Computed values

Formula & Symmetry & System & Theory & Remark & log10 of the vacancy concentration per host atom required to trap 50% of the Br at 100 °C & log10 of the vacancy concentration per host atom required to trap 50% of the Br at 400 °C & log10 of the vacancy concentration per host atom required to trap 50% of the Br at 800 °C \\
\hline
Al$_2$Cu & I4/mcm, no. 140 & V_Cu–Br complex & r²SCAN & not checked against measurements; the small cell strains the interstitial, raising its energy & -17.6 & -10.5 & -7.3 \\
Rh & Fm$\bar{3}$m, no. 225 & Br–vacancy complex & RPBE on rescaled r2SCAN geometries & not checked against measurements; the small cell strains the interstitial, raising its energy & -75.5 & -42.7 & -27.4 \\